rev-vdW-DF2 predicts that the reaction cyclo[C(CH)CCCCHCH]* + O* → cyclo[C(C)CCCCHCH]* + OH* on Ru(10-15) (remark: this method missed its lab check) has an activation energy E_a (reference: reactants adsorbed separately) of 1.60 eV.
rev-vdW-DF2 predicts that the HCOOH* + I* → HCOO* + HI* step on the (321) surface of Mo (remark: this method missed its lab check) has an activation energy E_a (reference: reactants adsorbed separately) of 1.25 eV.